With DFT-r2SCAN, we obtain for Ni5CuSiAs2 in Amm2 an incompressibility of 173 GPa.